First-principles data

formula  symmetry  theory  remark  result
orthorhombic lanthanum gadolinium oxide  Pnma, No. 62  r2SCAN  has imaginary modes  minimum phonon frequency (negative if imaginary) -45 cm^-1; frequency of the highest phonon mode 598 cm^-1
monoclinic FeKSe₂  C2/c, No. 15  r²SCAN+rVV10  -  K-projected mean phonon frequency 97 cm^-1; Fe-projected mean phonon frequency 212 cm^-1; Se-projected mean phonon frequency 130 cm^-1